DFT results

β-Lu₂Si₂O₇, (110) facet, thickness t = 16.0 Å by BLYP (remark: doubtful: it includes the strain energy of another functional's geometry) => surface energy 0.95 J/m²